Simulation summary

## H-precovered 4H-SiC(000-1) surface with bilayer steps, bare only where the reaction needs open sites, reaction Br* + H* → HBr(g) (recombinative desorption) at two neighbouring atoms of a step's edge (Si-Br and Si-H), 2.62 nm² supercell
transition-state theory on r2SCAN+rVV10 results
remark: this method missed its lab check on barriers; a spin crossing wasn't calculated; the products lie above the transition state; the saddle may be that of another motion
log10(k/s⁻¹) at 1100 °C: 1.0
log10(k/s⁻¹) at 1350 °C: 3.2
log10(k/s⁻¹) at 1600 °C: 4.8

## SiO2(101) surface (α-cristobalite) bearing 4.9 OH/nm² as single silanols, reaction O-InMe2* + NH3 → O-InMe(NH2)* + CH4 (co-reactant's ligand exchange; following O-H* + InMe3 → O-InMe2* + CH4; the grafted In is bonded to one O and one OH of the surface), 1.63 nm² supercell
transition-state theory on RPBE//r2SCAN+rVV10 results
remark: r2SCAN+rVV10 missed its lab check on barriers
log10 k_ads→TS (k in s⁻¹) at 300 °C: 1.3
log10 k_ads→TS (k in s⁻¹) at 400 °C: 2.9